When fluorinated anatase TiO2(101), with 5.2 terminal F and 5.2 bridging F per nm², after adsorbing 6.9 HF per nm² (1.16 nm² cell) is calculated with r2SCAN+rVV10 (remark: a rebuilt layer, which a real surface needn't reach; from a provisional projection), the avg. ICOHP (O–Ti back bonds, intact), before modification, surface O binding 1 added H is -3.98 eV and the final-state average ICOHP of the unbroken back bonds to Ti of surface O atoms having 1 added H neighbors is -3.85 eV.